First-principles data

hexagonal VNb2Na3Te6 [P63/mcm, hexagonal] by r2SCAN+rVV10 => maximum on-site magnetic moment 1.96 μ_B, saturation magnetisation μ_0M_s 0.00 T
monoclinic ZnHgCuAgI6 [C2, monoclinic] by r2SCAN+rVV10 => compression modulus 21 GPa
tetragonal BaTeF [P4/nmm, tetragonal] by r²SCAN => width of the transparency window above the lowest plasmon 0.53 eV, width of the photon-energy range with indefinite permittivity 2.72 eV, C* 8, L* 85, a* (redness/greenness) -2, b* color value (+ yellow, − blue) 8
monoclinic Ti2Zr2LaBa3N8 [Pm, monoclinic] by r2SCAN+rVV10 => compression modulus 126 GPa
orthorhombic HgGe6SiSbAs [Imm2, orthorhombic] by HSE06 => calculated energy gap 0.00 eV
Ba3TiO5 [P4/ncc] by r2SCAN+U => theoretical density 5.55 g/cm³, decomposition energy (negative if stable) -11 meV atom⁻¹
monoclinic TlI2(0 1 3) surface [P21/c, monoclinic] by r2SCAN+rVV10 => γ_surf 0.21 J/m^2
rhombohedral InMg3Ca2 [R-3m, rhombohedral] by linear response in r2SCAN => electron-phonon coupling constant λ 0.31